{"compound": "Ba2Fe2AlF11", "space_group": "P32", "method": "r2SCAN+U", "shear modulus [GPa]": 20.2, "Young's modulus [GPa]": 54.2, "ν": 0.34, "theoretical density [g cm⁻³]": 4.67, "bulk modulus of elasticity [GPa]": 54.6, "Ranganathan–Ostoja-Starzewski anisotropy index": 0.88}
{"compound": "Y2NiIr4Ge3", "space_group": "P-4m2", "method": "DFT-r2SCAN", "Ir–Ge nearest-neighbor distance [angstrom]": 2.40, "Ni–Ir nearest-neighbor distance [angstrom]": 2.46, "Y–Ir nearest-neighbor distance [angstrom]": 3.14}
{"compound": "MgSn₃", "space_group": "No. 221", "system": "119Sn nuclear gamma resonance (NGR) spectrum", "method": "DFT-r2SCAN", "Sn isomer shift δ (vs. CaSnO₃ or SnO₂) [mm/s]": 2.77, "quadrupole splitting ΔE_Q of Sn [mm/s]": -0.45, "Sn-site V_zz [×10²¹ V/m²]": 5.44, "Sn quadrupolar asymmetry parameter η_Q": 0.00}
{"compound": "CsKGeSe₃", "space_group": "No. 12", "method": "r2SCAN+rVV10", "atomic volume [Å³/atom]": 33.9}
{"compound": "YFeSi3", "space_group": "I4mm", "method": "DFT-r2SCAN", "shear modulus [GPa]": 72.4, "Young's modulus [GPa]": 183, "ν": 0.26, "theoretical density [g cm⁻³]": 4.86, "bulk modulus of elasticity [GPa]": 128, "Ranganathan–Ostoja-Starzewski anisotropy index": 0.03}
{"compound": "Fr₂NbF₆", "space_group": "No. 12", "method": "DFT-r2SCAN", "magnetic moment at the Nb site [μB]": 0.47}
{"compound": "MnPt₅Zn₆", "space_group": "No. 65", "method": "DFT-r2SCAN", "ΔH_f [eV/atom]": -0.57}
{"compound": "PS₂", "space_group": "No. 4", "method": "r2SCAN+rVV10", "average net Bader charge per P atom [e]": 0.88, "average net Bader charge per S atom [e]": -0.44}
{"compound": "Mg2Pt3O8", "space_group": "C2/m", "method": "r2SCAN shifted to the HSE06 gap", "principal refractive index at 589 nm (axis close to the bc-plane normal)": 2.24, "index of refraction along b at a wavelength of 589 nm": 2.45, "refractive index n for 589 nm light polarised at 4° to the c axis": 2.52}
{"compound": "BaCr(PO₄)₂", "space_group": "No. 12", "method": "r2SCAN+U", "hole effective mass along b [m₀]": 2.2, "hole effective mass along c [m₀]": 2.7, "hole effective mass perpendicular to the bc plane [m₀]": 23}
{"compound": "Sr₂PdPt₃Ga₄", "space_group": "No. 115", "method": "DFT-r2SCAN", "11 component of the elastic stiffness tensor in Voigt notation [GPa]": 141, "12 component of the elastic stiffness tensor in Voigt notation [GPa]": 68.5, "13 component of the elastic stiffness tensor in Voigt notation [GPa]": 93.9, "33 component of the elastic stiffness tensor in Voigt notation [GPa]": 132, "44 component of the elastic stiffness tensor in Voigt notation [GPa]": 35.1, "66 component of the elastic stiffness tensor in Voigt notation [GPa]": 4.4}
{"compound": "K2PdI2Br2", "space_group": "Pmm2", "method": "r2SCAN+rVV10", "calculated direct gap E_g,dir with spin-orbit coupling included [eV]": 0.97}
{"compound": "ScTaCoRu", "space_group": "P4mm", "method": "DFT-r2SCAN", "atomic volume [Å³/atom]": 15.6}
{"compound": "La2Cu3Ga4Sn", "space_group": "P-4m2", "method": "DFT-r2SCAN", "La 5d electron count per atom (filled states)": 2.3, "normalized first moment of the occupied La 5d projected density of states about E_F [eV]": -2.35, "La 4f electron count per atom (filled states)": 0.2, "normalized first moment of the occupied La 4f projected density of states about E_F [eV]": -1.73, "Cu 3d electron count per atom (filled states)": 9.7, "normalized first moment of the occupied Cu 3d projected density of states about E_F [eV]": -3.28}
{"compound": "C₃₀H₂₆Co₃O₁₆", "space_group": "No. 2", "method": "r2SCAN+rVV10", "total magnetic moment per atom [μB per atom]": 0.04}
{"compound": "Ca₄NTe₂", "space_group": "No. 139", "method": "r2SCAN+rVV10", "optical dielectric constant (real part, 633 nm)": 2.9, "imaginary part of the dielectric constant at a wavelength of 633 nm": 0.73}